First-principles data

Task: estimate the LDA result for fergusonite YNbO4 in C2/c (+3.38% shear strain between [100] and [010]).
Answer: hole effective mass (harmonic mean over directions) 1.732 m_e

Task: estimate the revTPSS result for Ir2NiRhAl2 in P4mm (at 5 GPa).
Answer: electronic density of states near the Fermi level (within about 0.4 eV) 0.885 states/eV per atom

Task: estimate the r2SCAN result for Al$_4$NiCo$_5$Ti$_2$ in I4/mmm (uniaxial strain ∥ [001]: +1.5%).
Answer: electronic density of states near the Fermi level (within about 0.4 eV) 0.692 states/eV per atom, strain energy E$_s$ 1.472 meV/atom and tension-positive uniaxial stress 1.817 GPa

Q: What does PBEsol give for Co4Pd3Ni3 in P3m1 (+1% uniaxial strain along [11-20])?
A: The magnetic moment per atom is 1.0 μ_B/atom.

Q: What does r2SCAN give for MnCo2Mg3 in P4/mmm (on the lattice of MnCo2Tl3)?
A: The magnetic moment per atom is 1.2 μ_B/atom.

Q: What does r2SCAN give for In$_3$Au$_3$Ni$_3$Pd in P3m1 ((0001) biaxial strain, ε = -0.8%)?
A: The electronic density of states near the Fermi level (within about 0.2 eV) is 0.487 states/eV per atom, the strain energy E$_s$ is 1.607 meV/atom and the mean biaxial stress (tension positive) is -1.829 GPa.

Task: estimate the LDA result for alpha′-InAg$_3$ in Pm-3m (uniaxial strain ∥ [111]: +3.6%).
Answer: electronic density of states near the Fermi level (within about 0.2 eV) 0.306 states/eV per atom, mean magnitude of the group velocity on the Fermi surface 12.05 10⁵ m/s, strain energy E$_s$ 9.873 meV/atom and tension-positive uniaxial stress 4.675 GPa

Task: estimate the PBEsol result for Mn$_2$WNb in P4/mmm (P4/mmm site ordering, fraction of unlike pairs = 67%).
Answer: bulk elastic modulus 277 GPa

Task: estimate the AM05 result for Ge$_3$SnSe$_2$Te$_2$ in P4/mmm (remark: doubtful: it includes the strain energy of another functional's geometry).
Answer: formation energy from the elements -0.2 eV per atom

Task: estimate the HSE06 result for WNbV$_{10}$ in C2/m (ordered, space group Immm) (remark: doubtful: it includes the strain energy of another functional's geometry).
Answer: energy relative to the ordered C2/m structure -0.797 meV/atom

Q: What does HSE03 give for SnFe$_7$ in I4/mmm?
A: The electronic density of states near the Fermi level (within about 0.2 eV) is 0.423 states/eV per atom, the spin polarization near E$_F$ is -44.23 % and the highest spin moment of any atom is 2.940 Bohr magnetons.

Task: estimate the PBEsol result for delafossite copper indium oxide in R-3m (uniaxial strain ∥ [1-100]: -1.5%) (remark: doubtful).
Answer: shortest O–neighbor distance in the first coordination shell 1.825 angstrom and longest center-to-vertex distance in the O coordination polyhedron 1.825 angstrom